DFT results

PBE0-D3(BJ) on r2SCAN+rVV10 geometries predicts that the reaction Si-O + CH3OH → Si-OCH3 + H-O of one molecule with one Si-O bond in Si2N2O with an amorphous structure (one 1.63 Å bond screened for low saddle-point and product energies, nearest neighbours 3 O plus 1 N for the attacked Si and 2 Si for the leaving O, whose bond angle is 120°) (remark: a learned potential made the glass) has a calculated gap of the cell at Γ (before the molecule comes) of 5.91 eV and a calculated gap of the cell at Γ (with the molecule beside it, before it reacts) of 5.97 eV.
PBE0-D3(BJ) on r2SCAN+rVV10 geometries predicts that the reaction Si-C + HCl → Si-Cl + H-C of one molecule with one Si-C bond in non-crystalline silicon oxycarbide containing 9 atom % C but no H (simulation cell Si42C10O64) (for a representative 1.89 Å bond between the Si under attack (bound to 2 O, 2 C) and the leaving-group C (bound to 4 Si, at 84°, 103° and 112° to the bond)) (remark: the glass is a bond-switching model) has a calculated gap of the cell at Γ (before the molecule comes) of 6.84 eV, a calculated gap of the cell at Γ (with the molecule beside it, before it reacts) of 6.67 eV, a calculated gap of the cell at Γ (at the transition state) of 6.13 eV and a calculated gap of the cell at Γ (in the product) of 6.80 eV.
PBE0-D3(BJ) on r2SCAN+rVV10 geometries predicts that the reaction Sr-O + HCl → Sr-Cl + H-O of one molecule with one Sr-O bond in SrTiO3 with an amorphous structure (at one typical 2.5 Å bond of the attacked SrO8 unit, leaving-group O attached to 1 Ti and 3 Sr, its other bonds at 94°, 106° and 114° to this one) (remark: a learned potential made the glass; the molecule falls apart with no barrier; the attacked bond doesn't fully break) has a calculated gap of the cell at Γ (in the product) of 5.48 eV.
PBE0-D3(BJ) on r2SCAN+rVV10 geometries predicts that the reaction S-S + CH3OH → S-OCH3 + H-S of one molecule with one S-S bond in GeS2 with an amorphous structure (representative site, S–S bond 2.05 Å, attacked S bound to 1 S and 1 Ge, leaving S bound to 1 S and 1 Ge at 93° to the bond) (remark: a learned potential made the glass) has a calculated gap of the cell at Γ (before the molecule comes) of 3.00 eV, a calculated gap of the cell at Γ (with the molecule beside it, before it reacts) of 2.98 eV and a calculated gap of the cell at Γ (in the product) of 3.12 eV.
PBE0-D3(BJ) on r2SCAN+rVV10 geometries predicts that the reaction Al-O + NH3 → Al-NH2 + H-O of one molecule with one Al-O bond in amorphous Al2SiO5 (at one 1.7 Å bond picked for a low transition state, with the attacked Al bonded to 4 O, and the leaving O to 2 Al at an angle of 126° to the bond) (remark: a learned potential made the glass) has a calculated gap of the cell at Γ (before the molecule comes) of 6.47 eV and a calculated gap of the cell at Γ (with the molecule beside it, before it reacts) of 6.60 eV.
r2SCAN+rVV10 predicts that the reaction In-O + NH3 → In-NH2 + H-O of one molecule with one In-O bond in InGaZnO4 with an amorphous structure (one typical site with d(In–O) = 2.19 Å, CN(attacked In) = 6 O, CN(leaving O) = 4 In, ∠In–O–In = 108°, 112° and 139° to this bond) (remark: a learned potential made the glass) has a calculated gap of the cell at Γ (before the molecule comes) of 1.49 eV and a calculated gap of the cell at Γ (with the molecule beside it, before it reacts) of 1.45 eV.
PBE0-D3(BJ) on r2SCAN+rVV10 geometries predicts that the reaction Zr-O + NH3 → Zr-NH2 + H-O of one molecule with one Zr-O bond in Zr2Al2O7 with an amorphous structure (at one representative 2.17 Å Zr–O bond, attacked Zr coordinated by 7 O, leaving O by 1 Al and 2 Zr at 97° and 107° to that bond) (remark: a learned potential made the glass) has a calculated gap of the cell at Γ (before the molecule comes) of 5.81 eV and a calculated gap of the cell at Γ (with the molecule beside it, before it reacts) of 6.06 eV.
PBE0-D3(BJ) on r2SCAN+rVV10 geometries predicts that the reaction Hf-O + NH3 → Hf-NH2 + H-O of one molecule with one Hf-O bond in HfAl2O5 with an amorphous structure (at one representative 2.12 Å Hf–O bond, attacked Hf coordinated by 6 O, leaving O by 2 Al and 1 Hf at 117° and 132° to that bond) (remark: a learned potential made the glass) has a calculated gap of the cell at Γ (before the molecule comes) of 6.58 eV and a calculated gap of the cell at Γ (with the molecule beside it, before it reacts) of 6.68 eV.
PBE0-D3(BJ) on r2SCAN+rVV10 geometries predicts that the reaction Zn-O + CH3OH → Zn-OCH3 + H-O of one molecule with one Zn-O bond in Zn2SiO4 with an amorphous structure (at one typical 2.11 Å bond of the attacked ZnO4 unit, leaving-group O attached to 1 Si and 3 Zn, its other bonds at 83°, 85° and 125° to this one) (remark: a learned potential made the glass; a higher saddle may lie on the way) has a calculated gap of the cell at Γ (at the transition state) of 5.02 eV.
PBE0-D3(BJ) on r2SCAN+rVV10 geometries predicts that the reaction Si-Si + HCl → Si-Cl + H-Si of one molecule with one Si-Si bond in a-SiOₓ (x = 1.5, Si44O66 model) (a single Si–Si bond, 2.42 Å, chosen for a low product, whose attacked Si has 2 O and 2 Si nearest neighbours and whose leaving Si has 2 O and 2 Si at angles of 102°, 111° and 117° to it) (remark: the glass is a bond-switching model) has a calculated gap of the cell at Γ (before the molecule comes) of 4.65 eV, a calculated gap of the cell at Γ (with the molecule beside it, before it reacts) of 4.67 eV and a calculated gap of the cell at Γ (in the product) of 4.88 eV.
PBE0-D3(BJ) on r2SCAN+rVV10 geometries gives the reaction As-Se + NH3 → As-NH2 + H-Se of one molecule with one As-Se bond in As2Se3 with an amorphous structure (attack at the As of one AsSe3 unit, 2.41 Å bond taken as typical, leaving Se shared by 2 As with a bridging angle of 94°) (remark: a learned potential made the glass; a higher saddle may lie on the way) a calculated gap of the cell at Γ (at the transition state) of 2.53 eV.
PBE0-D3(BJ) on r2SCAN+rVV10 geometries gives the reaction Si-H + H2S → Si-SH + H2 of one molecule with one Si-H bond in hydrogenated amorphous silicon carbide (a-SiC:H, 42 at.% H, Si40C44H60 cell) (for one typical Si–H bond of length 1.51 Å, with Si bound to 1 H and 3 C and the departing H bound to 1 Si) (remark: the glass is a bond-switching model) a calculated gap of the cell at Γ (before the molecule comes) of 4.57 eV, a calculated gap of the cell at Γ (with the molecule beside it, before it reacts) of 4.54 eV, a calculated gap of the cell at Γ (at the transition state) of 4.29 eV and a calculated gap of the cell at Γ (in the product) of 4.53 eV.